NiSi [Pnma], Hf migration by the vacancy mechanism, on Ni's site, paired with a vacancy of Ni, axes b < a < c / optB86b-vdW on r²SCAN geometries (remark: not checked against measurements; an upper bound; activation energies built on it missed their lab check) / migration barrier (along [010]): 2.03 eV / upper bound on the migration barrier (within the (001) plane): 2.78 eV / upper bound on the migration barrier (in all three dimensions): 2.78 eV / top of the highest hop in which the guest moves (above the lowest guest-vacancy pair): 0.69 eV
rhodium aluminide (RhAl) [Pm-3m], vacancy-mediated Re diffusion, replacing rhodium, with a rhodium-site vacancy as its partner / DFT-r2SCAN (remark: not checked against measurements; activation energies built on it missed their lab check) / migration barrier (in all three dimensions): 4.64 eV / top of the highest hop in which the guest moves (above the lowest guest-vacancy pair): 4.64 eV
diffusion of the interstitial F along the Σ5 (310)[001] symmetric tilt grain boundary in fluorite CoSi2 / RPBE (remark: not checked against measurements; some host atoms leave their sites in the lowest form) / migration barrier (along [001]): 1.66 eV / migration barrier (along [1-30]): 1.66 eV / migration barrier in the easiest direction minus the bulk's: 0.30 eV / migration barrier in the easiest direction minus the bulk's, plus the segregation energy: -1.06 eV